Calculated properties

Q: What does r2SCAN+rVV10 give for the etch step (*O)3Si(NH2) + HF(g) + NH3(g) → (*O)3SiF + NH3(g) + NH3(g) (HF replacing NH2, with NH3 as the proton's relay) on α-cristobalite SiO2(101) with 4.9 × 10¹⁴ NH2 cm⁻² (in-plane cell area of 1.63 nm²) (remark: the surface is metastable, as it has a lower form)?
A: The highest occupied level of the slab (before the step, relative to vacuum) is -5.93 eV, the lowest unoccupied level of the slab (before the step, relative to vacuum) is -0.50 eV, the highest occupied level of the slab (after the step, with any gaseous product gone, relative to vacuum) is -5.85 eV and the lowest unoccupied level of the slab (after the step, with any gaseous product gone, relative to vacuum) is -0.60 eV.

Task: estimate the r2SCAN meta-GGA result for the F-Ti pair (F_O–Ti_Hf) in monoclinic HfO2 in P21/c (net charge +1, at the O lattice position having 3 Hf atoms 2.04 to 2.14 Å away).
Answer: Bader charge of O (one atom 3.0 Å from the defect's centre) -1.31 e, Bader charge of O (one atom 3.1 Å from the defect's centre) -1.29 e, Bader charge of Hf (one atom 3.2 Å from the defect's centre) 2.67 e, Bader charge of O (one atom 3.2 Å from the defect's centre) -1.29 e, Bader charge of O (one atom 3.3 Å from the defect's centre, the lower in value of 2 sorts there) -1.35 e and Bader charge of O (one atom 3.3 Å from the defect's centre, the higher in value of 2 sorts there) -1.29 e

Task: estimate the HSE06 ΔSCF on r2SCAN geometries result for a Zn atom (neighbours O at 1.98, 1.99, 1.99 and 2.03 Å; nearest metal Ga at 3.06 Å) in amorphous Ga-Zn oxide (Ga:Zn = 5:1) (defect-free, quenched sample 3) (remark: not checked against measurements; a learned potential made the glass).
Answer: core-level Zn 2p binding-energy shift (relative to its element's mean in the defect-free film) -0.03 eV

Q: What does r2SCAN on HSE06 geometries give for the Au-Bi pair (Au_Si–Bi_Si) in Si (charge -1, spin 1/2, about C1 symmetry, nucleus: Au with 3 Si at 2.35 to 2.38 Å and 1 Bi at 2.78 Å, part of the defect, 2.38 Å from the atom with the most spin)?
A: The net spin on the atom (in its Voronoi cell) is 0.171 electrons.